Simulation summary

We ran PW6B95-D3(BJ)//ωB97X-D3(BJ) on the pre-reaction complex of the gas-phase ligand exchange Ta(CH<sub>3</sub>)<sub>3</sub>Cl<sub>2</sub> + Zn(C<sub>2</sub>H<sub>5</sub>)<sub>2</sub> → Ta(C<sub>2</sub>H<sub>5</sub>)(CH<sub>3</sub>)<sub>3</sub>Cl + Zn(C<sub>2</sub>H<sub>5</sub>)Cl (multiplicity = 1) (remark: not checked against measurements) and found that its enthalpy at 298 K relative to the separated reactants is -20.0 kJ/mol.
When Mg replacing Al (Mg<sub>Al</sub>) in AlN (aluminum nitride) (spin-polarized, total moment 1 μB at charge state 0 and 0 μB at charge state -1) is calculated with r2SCAN (remark: this method missed its lab check), the transition level above valence band (0/-1) is 0.29 eV and the transition level below conduction band (0/-1) is 4.62 eV. Measurements on AlN (P63mc) find a defect level above the valence band of 630 meV (for Mg, acceptor) and a defect level above the valence band of 530 meV (for Mg, acceptor).
We ran rev-vdW-DF2 on the band of the Hf-O stretch of O bonded to Hf and Y (one mode per cell) at the reacting site after the step Y-O-H* + HfCl4 → Y-O-HfCl3* + HCl (earlier: YCp3 binds at O-H and loses Cp as CpH, then H2O replaces the grafted group's Cp with OH, releasing CpH (twice)) on (101) surface of α-cristobalite SiO<sub>2</sub> with 4.9 Q³ silanols/nm² (slab model with a cell area of 1.6 nm²) (remark: not checked against measurements; one OH had gained or lost an atom beforehand, which the equation doesn't show; the product may have lower forms) and found that its infrared intensity (per cell, field normal to the surface) is 120 km/mol.
We ran LAK on r2SCAN geometries on an O atom (bonded to 2 Ga and 2 Zn; 2.57 Å from the defect) at an O vacancy with one H 2.5 Å away (charge -1; as H on metal; the missing O was bonded to 1 Ga and 2 Zn; the metals nearest to the vacant site are Ga at 1.6 Å, Zn at 1.7 Å, Zn at 2.2 Å, Ga at 2.9 Å and Ga at 3.3 Å) in a-Ga-Zn-O (cation ratio Ga:Zn = 1:1) (remark: such values missed their lab check; a learned potential made the glass; metals trap two of the electrons) and found that its quadrupole coupling C_Q of ¹⁷O is 1.90 MHz.
When a Fe interstitial defect next to C on a lattice site (Fe<sub>i</sub>–C<sub>Si</sub>) in Si (silicon) (N↑ − N↓ equivalent to 3 μB at q = +1 and 2 μB at q = 0, higher-lying local minimum at q = 0) is calculated with HISS (remark: the pair isn't bound at some charges; such values missed their lab check), the vertical photoionization energy (electron release from charge 0) is 0.10 eV, the vertical emission energy if radiative (hole capture at charge 0) is 1.32 eV and the vertical photoionization energy (hole release from charge +1) is 1.41 eV.
We ran r2SCAN molecular dynamics on the recoil ejection of Cl from the surface of initially bare amorphous InGaZnO4, then modified (added HCl: 0.9 per nm²) (kick along the outward normal to the Cl atom, which has 2 Cl-Zn bonds to the surface and is outermost, 1.16 nm² cell at 0 K, one trajectory after a recoil of 4.865 eV) (remark: the fragment may still share charge with the slab where its flight was stopped; a learned potential made the glass) and found that its force pulling the Cl back (at 10.3 fs) is 1.99 eV/Å, its force pulling the Cl back (at 22.3 fs) is 1.99 eV/Å, its force pulling the Cl back (at 34.3 fs) is 1.59 eV/Å, its force pulling the Cl back (at 50.8 fs) is 1.07 eV/Å, its force pulling the Cl back (at 68.8 fs) is 0.66 eV/Å and its force pulling the Cl back (at 89.8 fs) is 0.26 eV/Å.
When Mg replacing Ga next to Be replacing Ga (Mg<sub>Ga</sub>–Be<sub>Ga</sub>) in β-gallium oxide (charge -1, spin 1/2, on the Ga site with 4 O at a mean 1.84 Å and the Ga site with 6 O at a mean 2.00 Å, about C1 symmetry, nucleus: Ga with 4 O at 1.83 to 1.86 Å, 3.53 Å from the atom with the most spin) is calculated with PBEsol on HSE06 geometries, the quadrupole coupling eQVzz/h of ⁶⁹Ga is -17.9 MHz and the net spin on the atom (in its Voronoi cell) is -0.001 electrons.
We ran r2SCAN on an O atom (bonded to 1 Ga and 3 Zn; 3.49 Å from the defect) at an O vacancy with one H 2.6 Å away (charge -1; as H on metal; the missing O was bonded to 4 Zn; the metals nearest to the vacant site are Zn at 1.5 Å, Zn at 1.6 Å, Zn at 1.8 Å, Zn at 2.1 Å and Zn at 3.5 Å) in a-Ga-Zn-O (cation ratio Ga:Zn = 1:2) (remark: not checked against measurements; a learned potential made the glass; metals trap two of the electrons, and in HSE06 such forms are almost never as stable as charge +1; without the cell's charged background, about 0.2 eV higher per unit of positive charge; with the core hole its sign may differ) and found that its initial-state O 1s binding-energy shift (relative to its element's mean in the defect-free film) is -0.12 eV and its initial-state O 1s binding-energy shift (relative to the same atom without the defect) is -0.23 eV.
We ran HSE06 on the Y vacancy next to N replacing O (V<sub>Y</sub>–N<sub>O</sub>) in cubic yttrium oxide (charge -1, spin 1/2, on the Y site with 6 O at a mean 2.28 Å, about C1 symmetry, nucleus: Y with 6 O at 2.24 to 2.33 Å, 5.0 Å from the atom with the most spin) (remark: this charge is never the stable one; the isotropic part lacks core polarization) and found that its principal ⁸⁹Y hyperfine value (smallest in size) is -1.69 MHz, its principal ⁸⁹Y hyperfine value (middle in size) is -1.71 MHz and its principal ⁸⁹Y hyperfine value (largest in size) is -2.32 MHz.
We ran r2SCAN+rVV10//rev-vdW-DF2 on CH<sub>4</sub> adsorbed on the ZrAl<sub>3</sub>(110) surface, D0₂₃ structure, Al-terminated (remark: the same calculation in rev-vdW-DF2 missed its lab check on binding energies) and found that its harmonic free energy of adsorption at 10 Pa (200 °C) is 0.66 eV, its harmonic free energy of adsorption at 10 Pa (300 °C) is 0.81 eV and its harmonic free energy of adsorption at 10 Pa (400 °C) is 0.95 eV.
We ran TASK on V_N near the Al<sub>0.5</sub>Ga<sub>0.5</sub>N/GaN(0001) interface, with the Al<sub>0.5</sub>Ga<sub>0.5</sub>N pseudomorphic (depth 6.1 Å in GaN, interface 2 = N-polar (000-1) GaN meeting Al<sub>0.5</sub>Ga<sub>0.5</sub>N, 4 Ga nearest neighbours) (remark: one site in one model; the same calculation in HSE06 missed its lab check) and found that its transition level above valence band of GaN (+1/0) is 2.68 eV and its transition level above valence band of GaN (0/-1) is 2.72 eV.
We ran transition-state theory with Eckart tunneling on PW6B95-D3(BJ)//ωB97X-D3(BJ) on the gas-phase protolysis MoO2(acac)2 + HI → MoO2(acac)I + Hacac (Hacac: acetylacetone (enol), acac: acetylacetonate) (remark: the same calculation in ωB97M-V missed its lab check on rates) and found that its log10 of the rate constant in cm³ molecule⁻¹ s⁻¹ (100 °C, high-pressure limit) is -21.4, its log10 of the rate constant in cm³ molecule⁻¹ s⁻¹ (200 °C, high-pressure limit) is -19.9, its log10 of the rate constant in cm³ molecule⁻¹ s⁻¹ (300 °C, high-pressure limit) is -18.9 and its log10 of the rate constant in cm³ molecule⁻¹ s⁻¹ (400 °C, high-pressure limit) is -18.2.